First-principles data

At the PET-OMat-S (machine-learned potential) level, LiScNiSi (F4̄3m) ((001)-plane biaxial strain: -1.2%) shows a minimum optical phonon frequency ω_min at the Γ point (imaginary modes negative) of 218.9 cm-1.

According to PET-OMAD-S (machine-learned potential), ZnZrTa (Cmme) has a minimum optical phonon frequency ω_min at the Γ point (imaginary modes negative) of 43.90 cm-1.

At the DFT (LDA) level, GaAlAsSb (Pmc21) shows a minimum optical phonon frequency ω_min at the Γ point (imaginary modes negative) of 48.35 cm-1.

According to DFT-r2SCAN, Nb₇Ir (I4/mmm) has a minimum optical phonon frequency ω_min at the Γ point (imaginary modes negative) of 114.9 cm-1.

At the DFT-r2SCAN level, Sn₃HfO₈ (Cmmm) shows a minimum optical phonon frequency ω_min at the Γ point (imaginary modes negative) of 101.7 cm-1, a mean κ_lat (T = 300 K) of 29.12 W/m·K and a directionally averaged lattice thermal conductivity at 300 K without isotope scattering of 29.98 W/m·K.

According to MEAM (force field), L12 TiPt₃ (Pm3̄m) (pressurized to 8 GPa) has a minimum optical phonon frequency ω_min at the Γ point (imaginary modes negative) of 134.9 cm-1.

According to DFT-PBEsol, Y10CuAu (I4/mmm) has a minimum optical phonon frequency ω_min at the Γ point (imaginary modes negative) of 44.41 cm-1.

At the PET-MAD-S 1.6 (machine-learned potential) level, Pb₂CdS₃ (Cmcm) shows a minimum optical phonon frequency ω_min at the Γ point (imaginary modes negative) of -54.01 cm-1.

At the DFT-PBEsol level, B2 RhAl (Pm-3m) (+1% biaxial strain in the (111) plane) shows a minimum optical phonon frequency ω_min at the Γ point (imaginary modes negative) of 272.1 cm-1.

According to DFT-r2SCAN, lutetium oxyselenide (P3̄m1) has a minimum optical phonon frequency ω_min at the Γ point (imaginary modes negative) of 102.5 cm-1, a one-third of the trace of the high-frequency dielectric tensor of 5.250, a long-wavelength index of refraction (isotropic average) of 2.291 and a signed birefringence (n_ε − n_ω) of -0.007.

According to DFT-r2SCAN, Hf₄RuAl (I422) has a minimum optical phonon frequency ω_min at the Γ point (imaginary modes negative) of -28.34 cm-1.

At the DFT-PBEsol level, Ga4AlSb2As3 (R3m) shows a minimum optical phonon frequency ω_min at the Γ point (imaginary modes negative) of 37.18 cm-1, a mean κ_lat (T = 300 K) of 18.12 W/m·K, a 300 K lattice thermal conductivity (LTC) transverse to the c axis of 20.29 W/m·K, a c-axis lattice thermal conductivity at 300 K of 13.80 W/m·K and a directionally averaged lattice thermal conductivity at 300 K without isotope scattering of 18.46 W/m·K.

According to DFT-PBEsol, Mg₃Pt₄Zn (I4/mmm) has a minimum optical phonon frequency ω_min at the Γ point (imaginary modes negative) of 79.13 cm-1.

At the HISS level, V₅Cr (P4/mmm) shows a minimum optical phonon frequency ω_min at the Γ point (imaginary modes negative) of -147.0 cm-1.

At the optPBE-vdW level, beta-mercury(II) sulfide (F4̄3m) ((001)-plane biaxial strain: +3%) shows a minimum optical phonon frequency ω_min at the Γ point (imaginary modes negative) of 131.5 cm-1.

According to DFT-HSE06, SrBaAl2 (Amm2) has a minimum optical phonon frequency ω_min at the Γ point (imaginary modes negative) of 76.49 cm-1.

At the PET-MAD-S 1.6 (machine-learned potential) level, LaIrZn (P6̄m2) (uniaxial strain ∥ [11̄00]: +0.8%) shows a minimum optical phonon frequency ω_min at the Γ point (imaginary modes negative) of 54.90 cm-1.

According to DFT-r2SCAN, Pb₂Sn₂MgTe₅ (R3m) has a minimum optical phonon frequency ω_min at the Γ point (imaginary modes negative) of 23.54 cm-1.

According to DFT-PBEsol, RuPtCuAl (Pmmm) has a minimum optical phonon frequency ω_min at the Γ point (imaginary modes negative) of 94.90 cm-1.

At the DFT-PBEsol level, NaAuBaSe₂ (P2/c) (at the lattice parameters of NaAuPbSe₂) shows a minimum optical phonon frequency ω_min at the Γ point (imaginary modes negative) of 35.91 cm-1, a one-third of the trace of the high-frequency dielectric tensor of 6.307 and a long-wavelength index of refraction (isotropic average) of 2.511.

At the WC level, RbSrH₂F (P4/mmm) (at the lattice parameters of RbCaH₂F) shows a minimum optical phonon frequency ω_min at the Γ point (imaginary modes negative) of -318.1 cm-1.

According to rVV10, TlCl₂Br (Cm) (pressurized to 3 GPa) has a minimum optical phonon frequency ω_min at the Γ point (imaginary modes negative) of 31.55 cm-1.

At the GFN1-xTB (tight binding) level, Nb₇Cu (P4/mmm) shows a minimum optical phonon frequency ω_min at the Γ point (imaginary modes negative) of 65.07 cm-1.

According to DFT-r2SCAN, Au₂In₂Sb (P3̄m1) (uniaxial strain ∥ [112̄0]: -4.5%) has a minimum optical phonon frequency ω_min at the Γ point (imaginary modes negative) of 47.85 cm-1.